We ran PBEsol on HSE06 geometries on nitrogen substituting for arsenic paired with silicon substituting for gallium in zinc blende GaAs (charge 0, spin 1/2, about Cs symmetry, nucleus: As with 1 Si at 2.45 Å and 3 Ga at 2.48 to 2.51 Å, 2.45 Å from the atom with the most spin, mean of 2 alike) (remark: this charge is never the stable one; probably depends on the cell's size) and found that its eQV_zz/h at the ⁷⁵As nucleus is 60.8 MHz and its net unpaired spin inside the atomic Voronoi polyhedron is 0.025 electrons.